Calculated properties

Task: estimate the DFT (r2SCAN) result for Ag₂In₂LaSc₂ (R3̄m, #166).
Answer: permittivity at 633 nm (ε1) 1.5 and permittivity at 633 nm (ε2) 19

Task: estimate the DFT (r2SCAN) result for Ag₂CaGa (Pnma, #62).
Answer: permittivity at 633 nm (ε1) -5.9 and permittivity at 633 nm (ε2) 20

Task: estimate the DFT (r2SCAN) result for Y2Co5B4 (Fmmm).
Answer: permittivity at 633 nm (ε1) -0.33 and permittivity at 633 nm (ε2) 18

Task: estimate the DFT (r2SCAN) result for Ba₄Zn (Pm3̄m, #221).
Answer: permittivity at 633 nm (ε1) -4.5 and permittivity at 633 nm (ε2) 7.4

Task: estimate the DFT (r2SCAN) result for Ir₂TaZn (Pmmm, #47).
Answer: permittivity at 633 nm (ε1) 9.5 and permittivity at 633 nm (ε2) 22

Q: What does DFT (r2SCAN) give for ZnGaSn (I4mm)?
A: The permittivity at 633 nm (ε1) is -52 and the permittivity at 633 nm (ε2) is 19.

Task: estimate the DFT (r2SCAN) result for O₄Pt₂Sr (I4₁/a, #88).
Answer: permittivity at 633 nm (ε1) -0.24 and permittivity at 633 nm (ε2) 1.0

Task: estimate the DFT (r2SCAN) result for CoCrIr₆ (P6̄m2, #187).
Answer: permittivity at 633 nm (ε1) 0.01 and permittivity at 633 nm (ε2) 43

Q: What does DFT (r2SCAN) give for YRhGe (P-62m)?
A: The permittivity at 633 nm (ε1) is 5.0 and the permittivity at 633 nm (ε2) is 11.

Task: estimate the DFT (r2SCAN) result for FeMn₃N₄ (I4̄2m, #121).
Answer: permittivity at 633 nm (ε1) 6.4 and permittivity at 633 nm (ε2) 13

Task: estimate the DFT (r2SCAN) result for cubic DyH₂.
Answer: permittivity at 633 nm (ε1) 2.8 and permittivity at 633 nm (ε2) 0.34

Task: estimate the DFT (r2SCAN) result for YAuGe (P-62m).
Answer: permittivity at 633 nm (ε1) 9.1 and permittivity at 633 nm (ε2) 21

Task: estimate the DFT (r2SCAN) result for AlAuY (Pnma, #62).
Answer: permittivity at 633 nm (ε1) -4.0 and permittivity at 633 nm (ε2) 17

Q: What does DFT (r2SCAN) give for B₂Co₅GaMg₂ (P4/mbm, #127)?
A: The permittivity at 633 nm (ε1) is -0.13 and the permittivity at 633 nm (ε2) is 16.

Q: What does DFT (r2SCAN) give for CoRhScSn (F4̄3m, #216)?
A: The permittivity at 633 nm (ε1) is 6.5 and the permittivity at 633 nm (ε2) is 15.

Q: What does r2SCAN+U give for Cr₃F₉Rb (P6/mmm, #191)?
A: The permittivity at 633 nm (ε1) is 1.1 and the permittivity at 633 nm (ε2) is 0.12.

Task: estimate the DFT (r2SCAN) result for Ba₃Ga₄Rh₄ (I4̄3m, #217).
Answer: permittivity at 633 nm (ε1) -4.8 and permittivity at 633 nm (ε2) 12

Task: estimate the DFT (r2SCAN) result for La2RhSi (Amm2).
Answer: permittivity at 633 nm (ε1) 1.6 and permittivity at 633 nm (ε2) 21

Task: estimate the DFT (r2SCAN) result for Pd₈TiZn₂ (C2/m, #12).
Answer: permittivity at 633 nm (ε1) -9.7 and permittivity at 633 nm (ε2) 32

Task: estimate the DFT (r2SCAN) result for La₈MgZn₂ (C2/m, #12).
Answer: permittivity at 633 nm (ε1) -13 and permittivity at 633 nm (ε2) 24

Task: estimate the DFT (r2SCAN) result for In₅NiY (P4/mmm, #123).
Answer: permittivity at 633 nm (ε1) -4.2 and permittivity at 633 nm (ε2) 30

Q: What does DFT (r2SCAN) give for Ag₅SrY₄ (P4/mmm, #123)?
A: The permittivity at 633 nm (ε1) is -3.7 and the permittivity at 633 nm (ε2) is 5.6.

Task: estimate the DFT (r2SCAN) result for AlFe₃Ti₂ (P4/mmm, #123).
Answer: permittivity at 633 nm (ε1) 16 and permittivity at 633 nm (ε2) 27

Task: estimate the r2SCAN+rVV10 result for CoRhSe₄ (P2/m, #10).
Answer: permittivity at 633 nm (ε1) 3.7 and permittivity at 633 nm (ε2) 16

Q: What does DFT (r2SCAN) give for B₂TiV₂ (P4/mbm, #127)?
A: The permittivity at 633 nm (ε1) is 5.0 and the permittivity at 633 nm (ε2) is 26.

Q: What does DFT (r2SCAN) give for AlAuCa₄ (P2₁/m, #11)?
A: The permittivity at 633 nm (ε1) is -8.8 and the permittivity at 633 nm (ε2) is 11.

Q: What does DFT (r2SCAN) give for TlTm (Pm3̄m, #221)?
A: The permittivity at 633 nm (ε1) is -5.1 and the permittivity at 633 nm (ε2) is 25.

Task: estimate the DFT (r2SCAN) result for Os₃Si₂V₂ (R3m, #160).
Answer: permittivity at 633 nm (ε1) 28 and permittivity at 633 nm (ε2) 27

Q: What does DFT (r2SCAN) give for AsCr₂ (P6̄2m, #189)?
A: The permittivity at 633 nm (ε1) is 7.3 and the permittivity at 633 nm (ε2) is 15.

Task: estimate the DFT (r2SCAN) result for Ga₄PdPtY₂ (Amm2, #38).
Answer: permittivity at 633 nm (ε1) -2.1 and permittivity at 633 nm (ε2) 20

Task: estimate the r2SCAN+rVV10 result for Bi₁₂InRh₄ (Im3̄, #204).
Answer: permittivity at 633 nm (ε1) -0.90 and permittivity at 633 nm (ε2) 34

Task: estimate the r2SCAN+U result for LuO₄Pu₂ (Fd3̄m, #227).
Answer: permittivity at 633 nm (ε1) 3.5 and permittivity at 633 nm (ε2) 3.5